Calculated properties

In-Ga-Zn oxide (amorphous, 1:1:2 metal atomic ratio), O atom (neighbours Zn at 1.83 Å (which has 4 O), Zn at 1.91 Å (4 O), Zn at 1.92 Å (4 O)), quenched, defect-free, sample ID 1 | LAK ΔSCF on r2SCAN geometries (remark: not checked against measurements; a learned potential made the glass) | core-level O 1s binding-energy shift (relative to its element's mean in the defect-free film): -0.73 eV